Sn3Ge2S2Se8 (Cm) was studied in r2SCAN+D3(BJ), where its electron effective mass equals 0.32 m₀. Within r2SCAN-L, CdKRbO2 (I4mm) is found to have an electron effective mass of 0.69 m₀. Within revTPSS, a nanosheet of MoTe2 (molybdenum ditelluride) (P-6m2) (1 ML) is found to have an electron effective mass of 0.52 m₀. GaIn3Se2S2 (Pm) was studied in r2SCAN+D3(BJ), where its electron effective mass equals 0.17 m₀. Within SCAN, LiNaRb2Te2 (P-4m2) is found to have an electron effective mass of 0.25 m₀. Within DFT-PBEsol, YLi2O6I (R-3) is found to have an electron effective mass of 1.02 m₀. Within rev-vdW-DF2, Hf3S5Se (Cm) (remark: doubtful) is found to have an electron effective mass of 0.54 m₀. A nanosheet of Mo4WS4Se6 (Cm) (1 ML) was studied in rVV10, where its electron effective mass equals 0.52 m₀. A sheet of Bi2Sb2Te3Se3 was studied in PBEsol+D3, where its electron effective mass equals 0.11 m₀. Zn3Hg2Ca2S7 (Cm) was studied in DFT-r2SCAN, where its electron effective mass equals 0.23 m₀. Hf2Ni2GaBi (I-42d) was studied in DFT-HSE06, where its electron effective mass equals 0.39 m₀. GeBi2Se4 (R-3m) was studied in TASK, where its electron effective mass equals 0.20 m₀. Al4PAsSb2 (Cm) was studied in DFT-PBEsol, where its electron effective mass equals 0.34 m₀. A sheet of GeI2 (P63mc) (2 layers) was studied in rev-vdW-DF2, where its electron effective mass equals 0.24 m₀. Within DFT-r2SCAN, CaMgC3 (Pmn21) is found to have an electron effective mass of 0.57 m₀. Within DFT-PBEsol, In3YBi4O12 (P1) (remark: doubtful) is found to have an electron effective mass of 0.94 m₀. Zn4CdS3Te2 (Imm2) was studied in EV93, where its electron effective mass equals 0.18 m₀. A sheet of WMoSSe3 (Pm) (1 layer) was studied in r2SCAN+D3(BJ), where its electron effective mass equals 0.43 m₀. Within DFT-r2SCAN, ZnGeO3 (Ibam) is found to have an electron effective mass of 0.33 m₀. Al4CdSbAsP2Se (Pm) was studied in DFT-PBEsol (remark: doubtful), where its electron effective mass equals 0.34 m₀. Within r2SCAN+SOC, GaCsSe2 (C2/c) (remark: doubtful) is found to have an electron effective mass of 0.73 m₀. CaMgSbI (R-3m) was studied in PBEsol+D3, where its electron effective mass equals 0.34 m₀. Within LAK, RaLi2GeTe4 (I-42m) is found to have an electron effective mass of 0.35 m₀. A nanosheet of Ge2BiSb3Te8 (Pm) (1 ML) was studied in rev-vdW-DF2, where its electron effective mass equals 0.09 m₀. In3BiS6 (P21/m) was studied in DFT-r2SCAN, where its electron effective mass equals 0.48 m₀. Within rVV10, Sn3S4Se2 (R3) is found to have an electron effective mass of 0.33 m₀. Within HISS, In3AsSSe2 (Pmn21) is found to have an electron effective mass of 0.16 m₀. Within rVV10, a sheet of SnO (Pca21) (1 layer) is found to have an electron effective mass of 0.71 m₀. Bi6SeS5Te3 (Cm) was studied in rev-vdW-DF2, where its electron effective mass equals 0.20 m₀. Within WC, CoAsP (P21/c) (remark: doubtful) is found to have an electron effective mass of 1.13 m₀. Within BLYP+D3(BJ), Hg2Mg3Se5 (I-4m2) is found to have an electron effective mass of 0.12 m₀. YSeF (yttrium fluoroselenide) (P4/nmm) was studied in DFT-HSE06, where its electron effective mass equals 0.37 m₀.